{"compound": "bare Mo(110) surface versus an amorphous Si₃N₄ surface with 4.3 NH₂ per nm² and 4.3 NH per nm²", "system": "initial uptake of MoOF4 with no inhibitor, p_precursor = 10 Pa", "method": "transition-state theory on rev-vdW-DF2//r2SCAN+rVV10 (no better than guessing on published processes)", "remark": "this method missed its lab check on sticking probabilities; first steps on ideal surfaces, not a film's selectivity; one patch of a glass that a learned potential made; the slab has a lower form; this approach missed its lab check on selectivity; uptake on Mo(110) may be too high", "log10 of the uptake rate on Mo(110) over that on Si3N4 (250 °C)": 0.0, "log10 of the uptake rate on Mo(110) over that on Si3N4 (400 °C)": 0.1, "log10 of the uptake rate on Mo(110) over that on Si3N4 (550 °C)": 0.2}
{"compound": "Zr₂Al₂O₇ (amorphous)", "system": "reaction Zr-O + H2O → Zr-OH + H-O of one molecule with one Zr-O bond, for one representative 2.06 Å Zr–O bond, attacked Zr coordinated by 8 O, leaving O by 3 Zr, at 111° and 121° to the breaking bond", "method": "PBE0-D3(BJ) on r2SCAN+rVV10 geometries", "remark": "barely checked against measurements; a learned potential made the glass; other bonds change too; probably about 0.2 eV too low, to judge by coupled cluster on molecules; the search is unsure in glasses with a metal; the highest of 2 saddles; the attacked bond doesn't fully break; a higher saddle may lie on the way", "transition-state energy (relative to the free gas and the empty glass) [eV]": 1.97}
{"compound": "NbC", "space_group": "Fm3̄m, No. 225", "system": "copper diffusing by the vacancy mechanism, on the Nb sublattice, in a pair with one Nb vacancy", "method": "HSE06 on r2SCAN geometries", "remark": "not checked against measurements; a hybrid on so coarse a k-mesh is unreliable in a metal; activation energies built on it missed their lab check", "migration barrier (in all three dimensions) [eV]": 3.79}
{"compound": "amorphous In-Ga-Zn oxide (In:Ga:Zn = 2:1:2)", "system": "Ga atom (bonded to 5 O and 1 H; to 5 O without the defect; 1.78 Å from the defect) at interstitial H (charge -1; as H on metal; nearest metals Zn at 1.6 Å, Ga at 1.8 Å, In at 3.0 Å, Zn at 3.5 Å and In at 3.5 Å)", "method": "DFT (r2SCAN)", "remark": "such values missed their lab check; a learned potential made the glass; usually not the lowest form at this charge; includes a lasting rearrangement of the glass; the sign means little, as η is near 1", "quadrupole coupling C_Q of ⁷¹Ga [MHz]": 9.0, "field-gradient asymmetry η": 0.93}
{"compound": "AlIr", "space_group": "Pm3̄m, No. 221", "system": "brittle cleavage parallel to the (100) crystallographic plane, split across an interplanar gap of 1.50 Å, exposing aluminum on one face and iridium on the opposite face", "method": "PBEsol on rescaled r2SCAN geometries", "remark": "not checked against measurements", "relaxed work of separation (both faces together, in the 1×1 cell) [J/m²]": 6.59, "rigid work of separation (both faces together, unrelaxed) [J/m²]": 7.05, "peak traction (in rigid separation, estimated at r2SCAN's peak opening) [GPa]": 36.9}
{"compound": "the gas-phase protolysis Pt(MeCp)(CH3)3 + CH3OH → Pt(CH3O)(CH3)3 + MeCpH", "system": "MeCpH: 1-methylcyclopentadiene", "method": "transition-state theory with Eckart tunneling on ωB97M-V//ωB97X-D3(BJ)", "remark": "this method missed its lab check on rates", "log10 of the reaction probability per collision (100 °C, high-pressure limit)": -20.0, "log10 of the reaction probability per collision (200 °C, high-pressure limit)": -16.2, "log10 of the reaction probability per collision (300 °C, high-pressure limit)": -14.4, "log10 of the reaction probability per collision (400 °C, high-pressure limit)": -13.1}
{"compound": "HBr on bare tetragonal rutile SnO₂(110)", "system": "coverage 0.78 per nm², reacted: split into Br (on Sn) and H (on O), 1 Br-H bond opened", "method": "r2SCAN+rVV10", "net Bader charge on the adsorbate's original atoms [e]": 0.09, "vacuum level shift on adsorption [eV]": -0.03}
{"compound": "the reaction SiCl2I2* → SiCl2I* + I* on Si-terminated tetragonal WSi2(112)", "method": "rev-vdW-DF2", "remark": "this method missed its lab check", "energy of the transition state relative to the gas-phase reactant [eV]": -1.63}
{"compound": "V_O–2H complex near the interface of a-HfO₂ on a-In₃GaZn₂O₈", "system": "0.5 Å into the a-In₃GaZn₂O₈ from interface 2", "method": "hybrid DFT (HSE06)", "remark": "one site in one model; one charge is only metastable; the glass itself may hold the carrier; this method missed its lab check", "transition level above valence band of amorphous In3GaZn2O8 (+2/0) [eV]": 3.11}
{"compound": "added hydrogen atom in amorphous Ti₆₀Ni₄₀", "system": "averaged over cells, excluding ZPE", "method": "PBEsol on rescaled r2SCAN geometries", "remark": "the same calculation in r2SCAN missed its lab check on diffusion barriers; for H in metallic glasses such barriers are mostly above the measured ones; a learned potential made the glass", "activation energy of permeation (per atom, from H2 gas) [eV]": -0.27, "activation energy of diffusion [eV]": 0.62}
{"compound": "clean (111) facet of Cu", "system": "reaction [C2H3O2]* + HfCp(NMe2)3 → NMe2* + [C2H3O2]Hf(C5H5)(NMe2)2* (HfCp(NMe2)3 = (cyclopentadienyl)tris(dimethylamido)hafnium) at a full inhibitor layer of acetic acid (bound by AcOH → C2H3O2* + ½ H2; 6.7 per nm²), less one molecule per cell,, A = 1.48 nm², P = 10 Pa", "method": "transition-state theory on r2SCAN+rVV10", "remark": "not checked against measurements; an unconfirmed saddle; other bonds change too; the product can fall back, so it assumes a further step that takes 1 s; with estimated vibrations", "log10 of the net rate per site in s⁻¹, ignoring competing reactions (150 °C)": -14.9, "log10 of the net rate per site in s⁻¹, ignoring competing reactions (250 °C)": -12.6, "log10 of the net rate per site in s⁻¹, ignoring competing reactions (350 °C)": -11.8}
{"compound": "amorphous SiO₂ with 4.1 OH per 100 Å² of surface", "system": "reaction [C8H11O2Si]* + Ru(tmm)(CO)3 → [C8H11O2Si]Ru(tmm)(CO)2* + CO (Ru(tmm)(CO)3 = tricarbonyl(trimethylenemethane)ruthenium) at a full inhibitor layer of trimethoxy(phenyl)silane (bound by SiPh(OMe)3 + H* → SiC8H11O2* + CH4O; 2.1 per nm²), less one molecule per cell,, A = 1.45 nm², P = 10 Pa", "method": "transition-state theory on rev-vdW-DF2//r2SCAN+rVV10", "remark": "not checked against measurements; an unconfirmed saddle; one patch of a glass that a learned potential made; the reference layer relaxed to a lower form; the separated products may be too high; the slab has a lower form; with estimated vibrations", "log10 of the net rate per site in s⁻¹, ignoring competing reactions (150 °C)": -22.0, "log10 of the net rate per site in s⁻¹, ignoring competing reactions (250 °C)": -18.1, "log10 of the net rate per site in s⁻¹, ignoring competing reactions (350 °C)": -15.5}
{"compound": "4H-SiC", "system": "osmium at the silicon position, Si(h) site, total magnetization 0 μ_B (q = 0) and 1 μ_B (q = -1)", "method": "DFT (r2SCAN)", "remark": "such energies were too low in their lab check", "vertical photoionization energy (electron release from charge -1) [eV]": 0.42, "vertical emission energy if radiative (hole capture at charge -1) [eV]": 2.18}
{"compound": "one Mn atom on free-standing graphene with a four-atom hole (one C and its three neighbours)", "method": "HSE06+rVV10 on r2SCAN+rVV10 geometries", "remark": "the same calculation in r2SCAN+rVV10 missed its lab check", "binding energy (at its deepest site, against the free atom, positive if bound) [eV]": 3.04, "energy relative to an adatom on the pristine sheet (at its deepest site) [eV]": -3.00}
{"compound": "reaction of HF with SiBr(SiH₃)₃ in water to give HBr and SiF(SiH₃)₃", "system": "1 mol dm⁻³ in pure water, undissociated forms, no explicit solvent", "method": "ωB97M-V/C-PCM//B3LYP-D4", "remark": "checked against only a few measurements", "Gibbs energy of reaction at 25 °C [kJ/mol]": -8.6}
{"compound": "2H-WS2 (P63/mmc) with Br on 2.08% of the S sites (7.7×10²⁰ cm⁻³)", "system": "bulk layered crystal, periodic array of neutral dopants, at the undoped r2SCAN+rVV10 lattice, no spin-orbit coupling", "method": "TASK on r2SCAN+rVV10 geometries", "remark": "not checked against measurements; its carriers are neither clearly free nor bound", "energy of the conduction valley at 0.25 of the way from K to H relative to the band edge (undoped host) [eV]": 0.022}
{"compound": "perovskite CaTiO3 with 1 Ti vacancy and 2 O vacancies in 8 formula units", "system": "lowest arrangement found, stress-free, space group P1, pseudocubic axes a ≤ b ≤ c", "method": "DFT-LDA", "remark": "not checked against measurements; the cell is polar, so this may be a frozen ferroelectric's response; includes local shifts around the defects", "ionic polarization from formal charges [μC/cm²]": 11.7}
{"compound": "Rh(acac)(cod) adsorbed on Rh(111)", "system": "acac: acetylacetonate, cod: 1,5-cyclooctadiene", "method": "detailed balance with unit sticking on rev-vdW-DF2", "remark": "this method missed its lab check on binding energies", "log10 of the desorption rate constant in s⁻¹ (200 °C)": -8.6, "log10 of the desorption rate constant in s⁻¹ (300 °C)": -3.6, "log10 of the desorption rate constant in s⁻¹ (400 °C)": -0.1}
{"compound": "gaseous SnH3(NEt2)", "system": "name: (diethylamido)trihydridotin", "method": "ωB97M-V//ωB97X-D3(BJ)", "remark": "not checked against measurements", "vertical ionization energy [eV]": 7.86, "adiabatic ionization energy [eV]": 7.28}
{"compound": "oxygen-deficient ferroelectric o-phase HfO₂ (Pca2_1), uncompensated, O-site vacancy fraction 3.12%", "system": "single-domain (111)-oriented film, 0% biaxial strain, Hf₃₂O₆₂ supercell, axis 1 along the long axis, axis 3 along the polarization referenced to fluorite", "method": "DFT (PBEsol)", "remark": "not checked against measurements", "piezoelectric constant d33,f of a clamped film (along its normal) [pm/V]": -1.64}
{"compound": "amorphous In-Ga-Zn oxide (In:Ga:Zn = 3:1:2)", "system": "In atom (bonded to 6 O at 2.07 to 2.24 Å), defect-free, quenched sample 3", "method": "HSE06 on r2SCAN geometries", "remark": "such values missed their lab check, which had only other elements; a learned potential made the glass", "quadrupole coupling C_Q of ¹¹⁵In [MHz]": -169}
{"compound": "cubic diamond (C)", "system": "oxygen substitutional, q = -2, defect density 1×10²⁰ cm⁻³, without phonon-carrier scattering", "method": "PBEsol (partly with r2SCAN force constants) + T-matrix and Boltzmann transport", "remark": "the same calculation in r2SCAN missed its lab check on dopants that give free carriers; from a small supercell, whose images affect the defect strongly", "mean phonon-defect scattering rate from the force-constant change alone (4 THz) [ns⁻¹]": 0.51, "mean phonon-defect scattering rate from the force-constant change alone (6 THz) [ns⁻¹]": 3.2, "mean phonon-defect scattering rate from the force-constant change alone (8 THz) [ns⁻¹]": 45, "mean phonon-defect scattering rate from the force-constant change alone (12 THz) [ns⁻¹]": 140, "mean phonon-defect scattering rate from the force-constant change alone (16 THz) [ns⁻¹]": 140, "mean phonon-defect scattering rate from the force-constant change alone (24 THz) [ns⁻¹]": 110}
{"compound": "Ge-substituted 3C-SiC (F-43m) at a doping level of 3.0×10²¹ atoms/cm³ (6.25% of Si lattice positions)", "system": "neutral dopants in a periodic supercell, undoped r2SCAN lattice parameters, without SOC", "method": "LAK on r2SCAN geometries", "remark": "not checked against measurements", "number of free carriers per dopant in the host's bands": 0.00}
{"compound": "Si(111):H, one H on each top Si atom, after substituting F for 7.8 H per nm²", "system": "removal of one surface atom as SiF2(g), 1.15 nm² slab cell", "method": "RPBE//r2SCAN+rVV10", "remark": "not checked against measurements; an upper bound", "removal energy (at the easiest site found, with any ligands taken from the surface) [eV]": 3.92}